First-principles data

Task: estimate the rev-vdW-DF2 result for orthorhombic ordered Ge0.5Si0.5C [Amm2].
Answer: energy relative to the P-6m2 order with 0% unlike pairs -24.75 meV/atom